Q: What does evGW0@r²SCAN give for AlScN2 (P3m1, no. 156) (at 5 GPa)?
A: The computed energy band gap is 4.68 eV.

Task: estimate the DFT (r2SCAN) result for ZnNiPtTi (I-4m2, no. 119) (-0.75% uniaxial strain along [100]).
Answer: computed energy band gap 0.00 eV